DFT results

Compound; Symmetry; Case; Method; Remark; Substitution energy [eV]
LaScNi4; F-43m; Hf substituting for Sc, 1 in 4; DFT-r2SCAN; -; 0.59
Mg4La2PdAu; Amm2, #38; Ni_Au, 1-in-4 replacement; AM05; doubtful: it includes the strain energy of another functional's geometry; 1.10
YZrCo2; P4/mmm, #123; Hf_Zr, 1-in-8 replacement; MACE-MPA-0 (machine-learned potential); -; -0.20
Ta2Pt3S2Se8; P-1, #2; Bi_Ta, 1-in-4 replacement; SOGGA11; doubtful: it includes the strain energy of another functional's geometry; 2.05
TiPdGe; P31m, #157; Nb_Pd, 1-in-9 replacement; DFT-r2SCAN; -; 0.33
NbRhSi; Pnma, #62; Pt_Rh, 1-in-8 replacement; SevenNet-0 (machine-learned potential); -; 0.06
Fe3Al2Si3; P-1; W substituting for Fe (8-fold site), 1 in 12; r²SCAN+rVV10; -; 0.88
TaSi2; P3212; Mo substituting for Ta, 1 in 9; DFT (LDA); doubtful: it includes the strain energy of another functional's geometry; 0.14
Y2CoNi3As4; C222, #21; Sb_As (site 3 of 3), 1-in-12 replacement; DFT-r2SCAN; -; 0.68
HgZnSe2; P-4m2; Cl substituting for Se, 1 in 16; DFT-PBEsol; doubtful; 0.17
In4GaP2Sb3; P1; Al substituting for In (site 1 of 4), 1 in 16; DFT (LDA); doubtful: it includes the strain energy of another functional's geometry; -0.41
Sr3Au2Al7; C2/m, #12; Sn_Al (7-fold site), 1-in-21 replacement; SG4; doubtful: it includes the strain energy of another functional's geometry; -0.30
β-GaSe; P63/mmc; Ni substituting for Ga, 1 in 16; DFT (LDA); doubtful: it includes the strain energy of another functional's geometry; 1.97
YBiO3; C2/c, #15; Zr_Bi, 1-in-8 replacement; DFT-PBEsol; -; -4.50
V2O3F3; P1, #1; Nb_V (site 1 of 4), 1-in-12 replacement; r²SCAN+rVV10; doubtful: it includes the strain energy of another functional's geometry; -1.36
Ti3Fe8Al; P3m1, #156; Mn_Ti (next to 1 Al, 12 Fe and 3 Ti), 1-in-9 replacement; DFT-PBEsol; -; 1.42
Pb3SnTe4; R-3m, #166; I_Te (next to 3 Pb and 3 Sn), 1-in-16 replacement; PET-OMat-S (machine-learned potential); -; -0.05
Sc12TiIn3; P4/mmm, #123; Mg_In (site 1 of 2), 1-in-6 replacement; r²SCAN+SOC; -; 1.45
CoPtCu2; P4mm, #99; Ir_Pt, 1-in-8 replacement; MS-B86bl; doubtful: it includes the strain energy of another functional's geometry; 0.70
Zr3ZnIn2; P4/mmm, #123; Pb_In, 1-in-18 replacement; MS-PBEl; doubtful: it includes the strain energy of another functional's geometry; 0.40
BaSn2O3; Pca21, #29; As_O (site 2 of 3), 1-in-12 replacement; DFT-PBEsol; -; 4.24
Fe6AlGe; P4/mmm; Zn substituting for Ge, 1 in 4; DFT-r2SCAN; -; 0.23
Hf2Cr3Mn; R-3m, #166; Ta_Hf, 1-in-8 replacement; DFT-HSE06; -; -0.14
chalcopyrite copper indium ditelluride; -; Ga_In, 1-in-8 replacement; PET-OMAD-S (machine-learned potential); -; 0.02